Calculated properties

| Compound | Space group | System | Theory | Remark | Result |
|---|---|---|---|---|---|
| Si3Ge in the P-4m2 structure with 6.25% substitution of Ge by Be (7.5×10²⁰ cm⁻³) | - | chemically ordered alloy, periodic neutral impurities, r2SCAN lattice of the undoped host, spin-orbit coupling neglected | LAK on r2SCAN geometries | not checked against measurements | number of free holes per dopant atom 2 |
| bimolecular gas-phase exchange VCl4 + BH3 → VHCl3 + BH2Cl | - | - | ωB97X-D3(BJ) | - | entropy change of the reaction at 298 K and 1 bar 42.7 J/(mol K); zero-point energy difference (products minus reactants) -0.7 kJ/mol |
| ordered In0.75Al0.25As | P-43m, #215 | platinum replacing indium (Pt_{In}), atomically ordered alloy | G0W0 from r2SCAN + r2SCAN+rVV10 relaxation energies | spin-orbit coupling matters here, and is left out; less sure for a partly filled d or f shell; a charge may not be stable; not converged with the cell's size; not checked against measurements | ε(2+/+) − Ev 0.04 eV |
| non-crystalline In-Zn oxide of metal composition In:Zn = 1:5 | - | O atom (bonded to 1 In and 3 Zn; 3.77 Å from the defect) at interstitial H (charge -1; as a hydroxyl; nearest metals Zn at 2.3 Å, Zn at 2.3 Å, Zn at 2.5 Å, Zn at 2.5 Å and In at 2.6 Å) | LAK on r2SCAN geometries | such values missed their lab check; a learned potential made the glass; it may ionize in a larger cell; metals trap two of the electrons, and in HSE06 such forms are almost never as stable as charge +1 | ¹⁷O NMR quadrupolar coupling parameter C_Q -1.04 MHz |
| bixbyite In2O3 | Ia-3, #206 | complex of molybdenum replacing indium and an oxygen interstitial (Mo_{In}–O_{i}), charge +1, C1 symmetry, local vibrational mode: the highest of 6, mainly a stretch of Mo-O | RPBE at r2SCAN's lattice | its lab check passed, but had no case like this | harmonic frequency 818 1/cm |
| vacant O site near the boundary between non-crystalline HfO2 and non-crystalline SiO2 (model 2) | - | 5.3 Å into the amorphous SiO2 from interface 1, total charge 0, reaction: Si-Si + HF → Si-F + H-Si | r2SCAN+rVV10 + transition-state theory with a kT/h prefactor | one path at one site in one model; not checked against measurements | log10 of the ZPE-corrected forward rate constant in s⁻¹ at 125 °C -0.8; log10 of the ZPE-corrected forward rate constant in s⁻¹ at 400 °C 5.0; log10 of the backward rate constant in s⁻¹, including ZPE correction, at 125 °C -28.4; log10 of the backward rate constant in s⁻¹, including ZPE correction, at 400 °C -11.3 |
| 4H-SiC | - | complex of aluminum replacing silicon and a fluorine interstitial defect (Al_{Si}–F_{i}), 4H polytype, charge -1, spin 1/2, on the hexagonal site of Si, about C1 symmetry, nucleus: F with 1 Al at 1.77 Å and 1 Si at 1.83 Å, part of the defect, 2.21 Å from the atom with the most spin | PBEsol on HSE06 geometries | this charge is never the stable one | Voronoi spin population of the atom 0.063 electrons |
| orthorhombic SrBi2Ta2O9 | Cmc21, #36 | lithium replacing strontium (Li_{Sr}) | r2SCAN with HSE06 band edges + a polaron self-interaction correction | a charge may not be stable; this method missed its lab check on levels | ZPL position for electron capture by a center of charge 0 2.93 eV; relaxation energy for electron capture in charge state 0 1.26 eV; mean phonon energy Eph for capture of an electron by the 0 charge state 52 meV; Huang–Rhys factor S (lower bound, electron capture, q = 0) 24.0; classical energy barrier to non-radiative electron capture by the defect in charge state 0 0.56 eV; PL FWHM (300 K, electron capture, initial charge 0) 0.69 eV |
| amorphous SiOCN with 11 at.% H (Si40O40N18C10H14 model) | - | reaction Si-C + H2S → Si-SH + H-C of one molecule with one Si-C bond, at one 2.03 Å bond picked for a low transition state, with the attacked Si bonded to 1 O, 1 N and 2 C, and the leaving C to 4 Si at angles of 99°, 115° and 116° to the bond, at the transition state | r2SCAN+rVV10 | the glass is a bond-switching model; the highest of 2 saddles | imaginary vibrational frequency with the remaining glass atoms frozen 370 1/cm; interatomic distance from the attacked Si center to the leaving-group C 2.38 Å; r(Si_attacked–S_molecule) 3.31 Å; S(molecule)–H(transferred) distance 2.04 Å; interatomic distance between the departing C and the migrating H 1.28 Å |
| non-crystalline In–Ga–Zn oxide with [In]:[Ga]:[Zn] = 1:1:2 | - | Ga atom (neighbours O at 1.81, 1.84 and 1.85 Å; H at 1.69 Å; nearest metal Zn at 2.87 Å; 1.69 Å from the defect) at an O vacancy with one H 3.4 Å away (charge -1; as H on metal; the missing O was bonded to 1 Ga and 3 Zn; the metals nearest to the vacant site are Zn at 1.5 Å, Ga at 1.6 Å, Zn at 2.8 Å, Zn at 3.3 Å and Zn at 3.4 Å) | LAK ΔSCF on r2SCAN geometries | not checked against measurements; a learned potential made the glass; metals trap two of the electrons, and in HSE06 such forms are almost never as stable as charge +1; without the cell's charged background, about 0.2 eV higher per unit of positive charge | XPS chemical shift ΔEb of the Ga 2p level relative to its mean in the defect-free film 0.39 eV |
| fragmentation of surface-bound Al(CH3)3 into surface-bound Al(CH3)2 and CH3 on the (321) face of molybdenum initially covered by 7.2 CH3/nm² | - | surface cell area 1.11 nm² | RPBE//rev-vdW-DF2 | the saddle has no imaginary mode on a rigid slab; the layer rearranges into a higher form than its reference, and a lower one may exist; the search may have missed a lower arrangement of the layer | transition-state energy referenced to the vapor-phase reactant 2.18 eV |
| hydroxylated α-Al2O3(0001) surface with 15.3 bridging OH groups per nm² | - | band of the Al-O stretch of OH bonded to two Al (one mode per cell) at the reacting site after the step O-H* + SiMe3Cl → O-SiMe3* + HCl, cell area 1.4 nm² | r2SCAN+rVV10 | the product may have lower forms; less sure, as it couples to atoms that were held | fraction of the band's vibrational character from the assigned motion 72 % |